Computed values

## Lu5Sn3 in P63/mcm, Ti substituting for Lu (8-fold site), 10% Ti
GGA-PBEsol results
density of states within about 0.4 eV of the Fermi level: 0.669 states/eV per atom
spin polarisation near the Fermi level: 5.74 %

## In2ZrCl6 (001) in C2/m, 17.2 Å film
SOGGA results
electron affinity: 4.16 eV

## ordered CsMg0.5Cd0.5P in P-4m2, V(P)^×, 24-atom cell
GGA-PBEsol results
remark: doubtful
theoretical widest gap near the Fermi level: 0.500 eV

## BaCo2Ga9 in P6/mmm, H(i)^×, 24-atom cell
HSE results
density of states within about 0.4 eV of the Fermi level: 0.124 states/eV per atom